First-principles data

Formula; Space group; System; Functional; Remark; Result
VBiTe; Pmn21; -; SevenNet-0 (machine-learned potential); not the ground state; "G_Hill 17.65 GPa; Young's modulus (Voigt–Reuss–Hill average) 47.10 GPa; Poisson's ratio ν_H in the Hill approximation 0.334; isotropic aggregate V_P 2.902 km/s; speed of sound (shear waves, polycrystal) 1.448 km/s; Debye temperature (elastic) 164.4 K"
W2TiMoSe8; Pmm2; +0.75% shear strain between [010] and [100]; r2SCAN+rVV10; -; "mean nearest-neighbour (NN) spacing 2.530 Å; minimum distance from Ti to its nearest neighbors 2.519 Å; longest center-to-vertex distance in the Ti coordination polyhedron 2.609 Å"
intermetallic Zr₃Pt₂PdZn₃; #189; -; OFR2; -; density of electronic states g(E) within roughly 0.2 eV on either side of the Fermi level 0.636 states/eV per atom
Ag₄S₃O₃; #1; -; HSE06 hybrid DFT; -; theoretical bandgap 0.85 eV